Computed values

Task: estimate the r2SCAN+rVV10 on r2SCAN geometries result for (10$\bar{1}$0) cleavage with V replacing Ta atoms at the fracture plane in tantalum nitride (P$\bar{6}$m2, No. 187) (WC-type structure, 2.95 V per nm² or 1 per 4 primitive cells of the plane, neutral cell, cut between atomic planes 1.70 Å apart, with N outermost on one side and Ta on the other) (remark: not checked against measurements; r2SCAN probably overstates the clean faces' magnetism).
Answer: change in rigid work of separation per V atom relative to the pure crystal -0.90 eV, maximum traction under rigid separation (estimated at the r2SCAN peak-traction opening) 60.9 GPa and relative change in cohesive strength vs. the pure crystal (estimated at the r2SCAN peak-stress separation) -6.2 %

Q: What does r2SCAN + Kubo-Greenwood on PBEsol geometries give for amorphous W$_{48}$N$_{12}$O$_{40}$ (a-W$_{48}$N$_{12}$O$_{40}$) (melt-quenched, atoms at rest) (remark: this method missed its lab check on glasses; the true value may be far higher, owing to localization; a learned potential made the glass)?
A: The residual resistivity is 443 uOhm cm.

Q: What does r2SCAN+rVV10 give for the reaction N2H4(g) + C2H5* → N2H3* + C2H6(g) (exchange with a surface group; the molecule's H atom bonds to the surface group's C atom, and the rest of the molecule stays on the surface) at a surface Al atom on otherwise H-covered AlN(0001) (H on three top atoms in four, a neighbouring Al bears H, 1.00 nm² cell) (remark: not checked against measurements; the surface rearranged as it relaxed)?
A: The activation energy from the adsorbed state is 1.50 eV, the transition state energy E$_{TS}$ referenced to the non-interacting reactants is -1.09 eV and the backward activation energy from the adsorbed product complex is 2.08 eV.

Q: What does ωB97M-V//r2SCAN+rVV10 give for the reaction Al* + 3 HCl(g) + 2 THF(g) → Al vacancy holding 3 H + AlCl3(THF)2(g) at a top Al atom (originally bonded to 3 O) on bare α-Al2O3(0001) (1.37 nm² cell) (remark: not checked against measurements)?
A: The ΔE$_{rxn}$ per atom removed (overall reaction) is -3.66 eV.

Task: estimate the r2SCAN+rVV10 result for Mg,Mo-codoped polar orthorhombic HfO$_{2}$ (Pca2₁) with 6.25% Mg and 6.25% Mo on the cation sites (stress-free, one quasi-random Hf28Mg2Mo2O64 cell).
Answer: mean static dielectric constant at fixed strain 22.7, ε$_{a}$ at fixed strain (static, long axis) 19.9, strain-clamped static dielectric constant ε$_{bb}$ 24.3 and clamped static relative permittivity along the polar axis c 23.9

Task: estimate the r2SCAN+rVV10 result for scandium-doped HfO$_{2}$ in the polar Pca2_1 phase, Sc on 12.5% of cation sites with compensating V_O on 3.12% of O sites (clamped to the polar phase's (001) plane at +2% biaxial strain, in its own lowest orientation, one quasi-random Hf28Sc4O62 cell).
Answer: Bader charge of Sc (average) 2.12 e, Bader charge of Hf (average) 2.73 e and Bader charge of O (average) -1.37 e

Task: estimate the r2SCAN ΔSCF on r2SCAN+rVV10 geometries result for a C atom (in CF2; bonded to 2 F, and to F and Si of the surface) of reacted CF2 (turned into CF3 (with F from the slab, on Si)) on α-cristobalite SiO$_{2}$(101) surface with 4.9 F atoms per nm² (coverage 0.61 per nm²) (remark: not checked against measurements; other products may be lower).
Answer: C 1s BE shift from C with 2 bonded F neighbors in CF$_{2}$ vapor -0.61 eV, C 1s CLS in the initial-state approximation, relative to C bonded to 2 F in an isolated CF$_{2}$ molecule 1.44 eV and C 1s BE shift due to final-state effects, referenced to C with 2 bonded F neighbors in CF$_{2}$ vapor -2.05 eV

Q: What does r2SCAN+rVV10 give for wurtzite AlN co-doped with Sr (12.5% of cation sites) and Zr (12.5% of cation sites) (stress-free, one quasi-random Al36Sr6Zr6N48 cell, lowest unconstrained path found for polarization reversal in 48 formula units) (remark: not checked against measurements)?
A: The switching barrier E$_{b}$ is 41.5 meV per formula unit.

Task: estimate the RPBE on rescaled r2SCAN geometries result for a free-standing wire, 0.48 nm across and running along [110], of ditantalum silicide (I4/mcm, No. 140) (10 atoms per repeat, as Ta6Si4).
Answer: largest local magnetic moment on any atom 0.21 Bohr magnetons, lowest site magnetic moment (largest moment taken as positive) -0.14 Bohr magnetons and net total of the atom-resolved magnetic moments (10-atom cell) 0.20 Bohr magnetons

Q: What does r2SCAN+rVV10 give for a freestanding ZrO$_{2}$ membrane with (111) faces and 6 cation layers, derived from the polar oIII polymorph (Pca2_1) (polar axis c, 1×2 cell, with 2 × (OH⁻ added on the positive face and H⁺ added on the negative face), doped with 2 Al for Zr and 1 O vacancy per 92 Å² cell, dopants in the outermost cation layer at the polarization's positive face) (remark: not checked against measurements; includes a lasting rearrangement of the host; sensitive to the arrangement of H)?
A: The doping-induced shift of the vacuum level at the positive polar face relative to that at the negative polar face is 0.07 eV.

Q: What does DFT (r2SCAN) give for monoclinic β-Ga$_{2}$O$_{3}$ (C2/m) with 8.33% of the Ga atoms replaced by Bi (3.2×10²¹ cm⁻³) (periodic array of neutral dopants, site beside 6 O, at the undoped r2SCAN lattice) (remark: not checked against measurements)?
A: The mean lattice strain Δa/a on cell relaxation is 1.648 %, the lattice strain along a if the cell were freed is 1.161 %, the linear strain along b after variable-cell relaxation is 2.481 %, the lattice strain normal to a and b if the cell were freed is 1.302 %, the dopant lattice expansion coefficient β = (Δa/a)/N is 5.19 Å3 and the calculated strain-induced band-gap shift (dopant lattice strain only) is -0.396 eV.

Q: What does HSE06 on r2SCAN geometries give for an O atom (bonded to 3 In and 1 Ga; 3.58 Å from the defect) at an O vacancy (charge +2; the missing O was bonded to 4 In; nearest metals In at 2.1 Å, In at 2.2 Å, In at 2.4 Å, In at 2.6 Å and In at 3.5 Å) in amorphous In-Ga oxide (In:Ga = 3:1) (remark: such values missed their lab check; a learned potential made the glass; the structure isn't a minimum in HSE06)?
A: The NQCC C_Q for ¹⁷O is -2.35 MHz.